Formula & Symmetry & Case & Theory & Remark & Result \\
\hline
V4W5 & No. 139 & - & PET-OMat-S (machine-learned potential) & - & arithmetic mean of the Voigt and Reuss shear moduli 73.12 GPa; Young's modulus (Voigt–Reuss–Hill average) 199.2 GPa; elastic constant C11 365.9 GPa; elastic constant C12 178.0 GPa; elastic constant C13 176.2 GPa; elastic constant C33 367.8 GPa \\
Sr4SbAsBr2 & No. 11 & - & PET-OMat-S (machine-learned potential) & - & arithmetic mean of the Voigt and Reuss shear moduli 12.22 GPa; Young's modulus (Voigt–Reuss–Hill average) 30.95 GPa; ν (Hill average) 0.266; vL (polycrystal) 3.072 km s⁻¹; S-wave velocity of the polycrystalline material 1.735 km s⁻¹; Debye temperature from elastic constants 173.8 K \\
Hf2PdO & No. 63 & - & SevenNet-l3i5 (machine-learned potential) & - & arithmetic mean of the Voigt and Reuss shear moduli 23.99 GPa; Young's modulus (Voigt–Reuss–Hill average) 68.54 GPa; ν (Hill average) 0.429; vL (polycrystal) 3.874 km s⁻¹; S-wave velocity of the polycrystalline material 1.369 km s⁻¹; Debye temperature from elastic constants 185.6 K \\
CoAg & No. 11 & - & EAM (force field) & doubtful & arithmetic mean of the Voigt and Reuss shear moduli 44.84 GPa; Young's modulus (Voigt–Reuss–Hill average) 121.4 GPa; ν (Hill average) 0.354; vL (polycrystal) 4.522 km s⁻¹; S-wave velocity of the polycrystalline material 2.152 km s⁻¹; Debye temperature from elastic constants 296.9 K \\
NiCl2 & P21/c & on the lattice of PdCl2 & optPBE-vdW & - & arithmetic mean of the Voigt and Reuss shear moduli 9.46 GPa; Young's modulus (Voigt–Reuss–Hill average) 22.88 GPa; ν (Hill average) 0.209 \\
MgIn2Se2Te2 & C2 & - & SevenNet-0 (machine-learned potential) & - & arithmetic mean of the Voigt and Reuss shear moduli 10.72 GPa; Young's modulus (Voigt–Reuss–Hill average) 27.86 GPa; ν (Hill average) 0.299; vL (polycrystal) 2.795 km s⁻¹; S-wave velocity of the polycrystalline material 1.496 km s⁻¹; Debye temperature from elastic constants 155.0 K \\
Ba2CoCuN & No. 123 & - & PET-OMat-S (machine-learned potential) & - & arithmetic mean of the Voigt and Reuss shear moduli 26.27 GPa; Young's modulus (Voigt–Reuss–Hill average) 68.26 GPa; elastic constant C11 98.26 GPa; elastic constant C12 23.94 GPa; elastic constant C13 17.73 GPa; elastic constant C33 222.4 GPa \\
Rb2SBr4 & No. 139 & - & PBEsol & - & arithmetic mean of the Voigt and Reuss shear moduli 6.13 GPa; Young's modulus (Voigt–Reuss–Hill average) 15.39 GPa; elastic constant C11 18.39 GPa; elastic constant C12 5.46 GPa; elastic constant C13 6.93 GPa \\
Ba2CaSb2 & P-3m1 & - & PET-OMat-S (machine-learned potential) & - & arithmetic mean of the Voigt and Reuss shear moduli 7.65 GPa; Young's modulus (Voigt–Reuss–Hill average) 20.86 GPa; elastic constant C11 36.95 GPa; elastic constant C12 25.41 GPa; elastic constant C13 16.62 GPa; elastic constant C33 39.15 GPa \\
NaGaS2 & No. 122 & - & PET-OMat-S (machine-learned potential) & - & arithmetic mean of the Voigt and Reuss shear moduli 13.65 GPa; Young's modulus (Voigt–Reuss–Hill average) 36.24 GPa; elastic constant C11 70.80 GPa; elastic constant C12 26.48 GPa; elastic constant C13 31.13 GPa; elastic constant C33 31.01 GPa \\
Mn2CoGa3 & No. 123 & - & PET-OMat-S (machine-learned potential) & - & arithmetic mean of the Voigt and Reuss shear moduli 66.06 GPa; Young's modulus (Voigt–Reuss–Hill average) 167.0 GPa; elastic constant C11 229.4 GPa; elastic constant C12 52.08 GPa; elastic constant C13 87.60 GPa; elastic constant C33 155.6 GPa \\
CeNiSi & P63/mmc & - & SevenNet-0 (machine-learned potential) & - & arithmetic mean of the Voigt and Reuss shear moduli 14.87 GPa; Young's modulus (Voigt–Reuss–Hill average) 42.59 GPa; elastic constant C11 135.8 GPa; elastic constant C12 123.2 GPa; elastic constant C13 82.56 GPa; elastic constant C33 113.8 GPa \\